Calculated properties

With r2SCAN, we obtain for a Zn atom (bonded to 4 O; 3.88 Å from the defect) at an O vacancy holding two H (charge 0; as two H on metals; the missing O was bonded to 1 Ga and 2 Zn; nearest metals Ga at 1.8 Å, Zn at 2.0 Å, Zn at 2.8 Å, In at 2.9 Å and Ga at 3.7 Å) in low-density amorphous structure of InGaZnO4 at 4.75 grams per cubic centimetre (remark: such values missed their lab check; a learned potential made the glass) a QCC C_Q for Zn-67 of -18.7 MHz and a quadrupolar asymmetry parameter ηQ of 0.18.